Simulation summary

Compound; Space group; Theory; Remark; Result; experiment
LuRu3Be2 intermetallic; P6/mmm; DFT-r2SCAN; -; cell volume per atom 14.2 Å³ per atom; -
SiPN; Pm; HSEsol; -; "calculated minimum direct band gap 2.62 eV; density ρ 2.92 g/cm3"; -
Cl1 F3 Sr2; P-3m1; DFT-r2SCAN; -; "density ρ 4.24 g/cm3; E_compound − E_competing phases 63 meV atom⁻¹"; -
perovskite RbMnF3; -; r2SCAN+U; -; ΔH_f -3.04 eV atom⁻¹; -
molybdenum ruthenium arsenide (MoRuAs2); Pmn21; DFT-r2SCAN; -; "density ρ 9.20 g/cm3; E_compound − E_competing phases 151 meV atom⁻¹; E_coh 4.62 eV atom⁻¹; electronic DOS g(E_F) 0.82 per eV per atom"; -
TbPd3Au4 intermetallic; P4222; DFT-r2SCAN; 4f moments left out; magnetic moment per atom 0.00 μB per atom; -
ordered Cs0.2Rb0.8Br; I4/mmm; r2SCAN+rVV10; -; "density ρ 3.48 g/cm3; E_compound − E_competing phases 18 meV atom⁻¹; E_coh 3.13 eV atom⁻¹"; -
beta-NaAlO2; -; DFT-PBEsol; -; density ρ 2.75 g/cm3; density 2.693 g/cm³ (β)